Computed values

Mg2SSe [P3m1], (11-20) surface, 10.3 Å film by GGA-PBE => calculated smallest direct gap 2.929 eV
Hf2TeSe3 [P-3m1], sheet, 1 layer by r2SCAN+rVV10 => calculated smallest direct gap 0.240 eV
zinc-blende MgSe [F-43m], (110) surface, 10.5 Å film by PW91 => calculated smallest direct gap 2.787 eV [experiment: bulk MgSe (zinc blende, F-43m): band gap 4.05 eV (300 K)]
ordered AlAs$_{0.5}$Sb$_{0.5}$(11-20) surface [P3m1, trigonal], 8.4 Å thick film by HSE06@PBE => calculated smallest direct gap 1.896 eV
rock salt muriate of potash [Fm-3m, cubic] by HSE06@PBE => calculated smallest direct gap 6.479 eV [experiment: band gap 8.5 eV (rock-salt, approximate)]
tetragonal strontium molybdate(VI), (001) face, 9.1 Å thick film by GGA-PBE => calculated smallest direct gap 3.664 eV
stannic oxide(0001) surface [P3$_{1}$21, trigonal], 8.5 Å thick film by HSE06@PBE => calculated smallest direct gap 3.367 eV [experiment: bulk SnO2 (P42/mnm): band gap 3.5 eV (approximate)]
AlNbO4 [Pbcn], (010) surface, 16.9 Å film by HSE06@PBE => calculated smallest direct gap 4.684 eV